Calculated properties

Ta2Sn2ZrGaLiO13 (space group C2221) / hybrid DFT (HSE06) / theoretical band gap: 3.93 eV
TiMn2Sr6Ge3O18 (space group Cmmm) / hybrid DFT (HSE06) / theoretical band gap: 2.27 eV